{"formula": "Ti₂NbN₃", "sg": "I4/mmm, No. 139", "case": "(001)-oriented surface, 19.2 Å thick", "xc": "rVV10", "remark": "doubtful: it includes the strain energy of another functional's geometry", "surface formation energy [J/m²]": 1.61}
{"formula": "LaYO₃", "sg": "P2₁/m, No. 11", "case": "(010)-oriented surface, 7.5 Å thick", "xc": "r2SCAN", "remark": "doubtful: it includes the strain energy of another functional's geometry", "surface formation energy [J/m²]": 1.24}
{"formula": "RuNi", "sg": "R3̄m, No. 166", "case": "(112̄0)-oriented surface, 5.2 Å thick", "xc": "PBE", "surface formation energy [J/m²]": 2.54}
{"formula": "Y₂O₃", "sg": "P4̄2₁c, No. 114", "case": "(001)-oriented surface, 5.9 Å thick", "experiment": "Y2O3 (cubic, Ia-3): mean surface energy = 1.66 J/m² (surface enthalpy)", "xc": "optB88-vdW", "remark": "doubtful: it includes the strain energy of another functional's geometry", "surface formation energy [J/m²]": 1.44}
{"formula": "CsNaF₂", "sg": "R3̄m, No. 166", "case": "(112̄0)-oriented surface, 5.7 Å thick", "xc": "PET-MAD-S 1.6+D3(BJ) (machine-learned potential)", "surface formation energy [J/m²]": 0.36}
{"formula": "beta-LiAl", "sg": "Fd-3m", "case": "(110) surface, 6.7 Å film", "xc": "PBEsol", "surface formation energy [J/m²]": 0.82}
{"formula": "TaNbAsP", "sg": "Imm2, No. 44", "case": "(010)-oriented surface, 6.8 Å thick", "xc": "PBEsol", "remark": "doubtful: it includes the strain energy of another functional's geometry", "surface formation energy [J/m²]": 2.68}
{"formula": "wurtzite AlP", "sg": "P63mc", "case": "(10-10) surface, 16.7 Å film", "xc": "MS2", "remark": "doubtful: it includes the strain energy of another functional's geometry", "surface formation energy [J/m²]": 0.94}
{"formula": "Te2As2S", "sg": "C2/m", "case": "(010) surface, 7.7 Å film", "xc": "PBE", "surface formation energy [J/m²]": 0.13}
{"formula": "WMoO5", "sg": "Amm2", "case": "(010) surface, 9.3 Å film", "xc": "PET-OMat-S (machine-learned potential)", "surface formation energy [J/m²]": 0.75}
{"formula": "Ni2PAs", "sg": "P-6m2", "case": "(11-20) surface, 7.0 Å film", "xc": "rVV10", "remark": "doubtful: it includes the strain energy of another functional's geometry", "surface formation energy [J/m²]": 1.05}
{"formula": "rock-salt ZrN", "sg": "Fm-3m", "case": "(001) surface, 13.8 Å film", "xc": "PBEsol", "remark": "doubtful: it includes the strain energy of another functional's geometry", "surface formation energy [J/m²]": 1.63}